crystal & case & theory & remark & lattice thermal conductivity at 300 K (with only the defect's mass change) [W/(m K)] \\
\hline
3C-SiC & Er on C's site, charge +3, Er relaxed off the site, like an interstitial beside a vacancy, no free-carrier scattering, 1e20 defects/cm³ & r²SCAN + T-matrix and Boltzmann transport & this method missed its lab check on dopants that give free carriers; may not be converged in the phonon mesh & 173 \\